- TiOsAl2 [F-43m]: PBEsol+SOC calculated energy gap 0.29 eV